First-principles data

the In0.5625Ga0.4375As0.3125P0.6875/In0.75Ga0.25P heterojunction on GaAs(110) was studied in HSE06 + spin-orbit coupling, where its E_c(In0.75Ga0.25P) - E_c(In0.5625Ga0.4375As0.3125P0.6875) equals 0.022 eV, its E_v(In0.5625Ga0.4375As0.3125P0.6875) - E_v(In0.75Ga0.25P) equals 0.142 eV, its calculated band gap of In0.5625Ga0.4375As0.3125P0.6875 equals 1.457 eV and its calculated band gap of In0.75Ga0.25P equals 1.621 eV. VB on InAlAs2(001) was studied in DFT-r2SCAN, where its interface energy E_int equals 2.17 J m⁻². the Cd0.6875Mg0.3125S/Zn0.1875Cd0.8125S0.625Te0.375 heterojunction on InP(001) was studied in HSE06 + spin-orbit coupling, where its E_c(Zn0.1875Cd0.8125S0.625Te0.375) - E_c(Cd0.6875Mg0.3125S) equals -0.161 eV, its E_v(Cd0.6875Mg0.3125S) - E_v(Zn0.1875Cd0.8125S0.625Te0.375) equals -1.232 eV, its calculated band gap of Cd0.6875Mg0.3125S equals 2.632 eV and its calculated band gap of Zn0.1875Cd0.8125S0.625Te0.375 equals 1.239 eV. CuPd(110) on CoSi2(110) (fluorite structure) was studied in r2SCAN+rVV10 (remark: this method failed its lab check), where its W_sep equals 3.94 J m⁻², its W_adh (upper limit 2 × metal surface energy) equals 3.90 J m⁻² and its θ_c equals 0 deg. W(110)/MgAl2O4(001) was studied in r2SCAN+rVV10, where its interfacial spacing d equals 2.37 Å. Within r2SCAN+rVV10, YSF(0001) [P6_3/mmc] covered by La2O3(0001) [P-3m1] is found to have a W_sep of 1.56 J m⁻², a closest atomic contact across the interface of 2.14 Å and an interfacial dipole of -1.71 eV. ZrSSe on MoSTe was studied in r2SCAN+rVV10 (remark: unreliable, as it has next to no gap), where its interlayer binding energy per unit area equals 16.48 meV/Å^2, its vdW gap width equals 3.682 Å and its interfacial dipole equals 0.57 eV. HfTe3(001) [P2_1/m] covered by TaB(010) [Cmcm] was studied in r2SCAN+rVV10, where its W_sep equals 2.78 J m⁻², its closest atomic contact across the interface equals 2.76 Å and its Φ(TaB) − Φ(HfTe3) equals -0.45 eV. Within r2SCAN+rVV10 with HSE06 band edges, Pb(111)/GaPO4(01−12) is found to have an n-type Schottky barrier of 2.42 eV. Within r2SCAN+rVV10 with HSE06 band edges, LaScO3(111) [Pnma] contacted by TiGe2(111) [Fddd] (remark: this method failed a lab check: a barrier's change between two metals on one substrate) is found to have an n-type Schottky barrier of 2.69 eV and a p-type Schottky barrier of 3.15 eV. Sn_Si at the NiSi2(110)/Si(110) interface (1.59×10¹⁴ per cm²) was studied in DFT-r2SCAN (remark: an idealized interface; this method failed its lab check), where its substitutional impurity energy on the silicon site in the bulk region of NiSi2, referenced to the principal interface site equals 0.82 eV. NiSi2/GaP(100) was studied in r2SCAN with HSE06 band edges (remark: this method failed a lab check: a barrier's change between two contacts on one III–V crystal; this method failed a lab check: a barrier's change between two nitrides or other such compounds on Si or Ge), where its n-type Schottky barrier equals 1.59 eV and its p-type Schottky barrier equals 0.64 eV. Within r2SCAN+rVV10 with HSE06 band edges, Ca4Bi2O(001) [I4/mmm] contacted by Cr2AlC(0001) [P6_3/mmc] (remark: this method failed a lab check: a barrier's change between two metals on one substrate) is found to have an n-type Schottky barrier of -0.06 eV and a p-type Schottky barrier of 0.98 eV. Within r2SCAN+rVV10, InAs(110) [F-43m] covered by NdZn(110) [Pm-3m] (remark: this method failed a lab check: work of separation) is found to have a W_sep of 1.57 J m⁻². Within r2SCAN+rVV10, LaLuO3(001) [Pnma] covered by AlSb(110) [F-43m] is found to have a W_sep of 1.91 J m⁻², a closest atomic contact across the interface of 1.77 Å and an interfacial dipole of 1.98 eV. Within r2SCAN+rVV10 with HSE06 band edges, monolayer WSe2 stacked on monolayer HfNCl is found to have an E_c(WSe2) - E_c(HfNCl) of 0.592 eV. MgGeP2(110) [I-42d] covered by Nb5B6(010) [Cmmm] was studied in r2SCAN+rVV10 (remark: this method failed a lab check: work of separation), where its W_sep equals 3.38 J m⁻². Re2P/InGaP2(001) was studied in r2SCAN with HSE06 band edges (remark: this method failed its lab check), where its n-type Schottky barrier equals 0.84 eV and its p-type Schottky barrier equals 0.90 eV. TaNi2Ga/CdZnTe2(001) was studied in r2SCAN with HSE06 band edges (remark: this method failed its lab check), where its n-type Schottky barrier equals 0.84 eV and its p-type Schottky barrier equals 0.64 eV. Within r2SCAN+rVV10 with HSE06 band edges, SrGeTeO6(0001) [P312] contacted by Pd(111) [Fm-3m] (remark: this method failed a lab check: a barrier's change between two metals on one substrate) is found to have an n-type Schottky barrier of 3.71 eV and a p-type Schottky barrier of 1.54 eV. the AlSb/In0.6875Ga0.3125As0.8125Sb0.1875 heterojunction on GaSb(001) was studied in HSE06 + spin-orbit coupling, where its E_c(In0.6875Ga0.3125As0.8125Sb0.1875) - E_c(AlSb) equals -1.299 eV, its E_v(AlSb) - E_v(In0.6875Ga0.3125As0.8125Sb0.1875) equals -0.020 eV, its calculated band gap of AlSb equals 1.456 eV and its calculated band gap of In0.6875Ga0.3125As0.8125Sb0.1875 equals 0.137 eV. WS2(0001) [P6_3/mmc] covered by CrBr3(0001) [R-3] was studied in r2SCAN+rVV10, where its W_sep equals 0.26 J m⁻², its closest atomic contact across the interface equals 3.54 Å and its interfacial dipole equals -0.03 eV. CsCl(110) [Pm-3m] covered by HfN(100) [Fm-3m] was studied in r2SCAN+rVV10 (remark: this method failed a lab check: work of separation), where its W_sep equals 0.46 J m⁻². Within r2SCAN+rVV10, PtTe2 monolayer contacted by In(101) is found to have an unrelaxed work of separation W_sep of 0.595 J m⁻², a height of the monolayer above the substrate surface of 2.97 Å, a contact work function of 3.921 eV and a shift of the vacuum level caused by the 2D overlayer of 0.525 eV.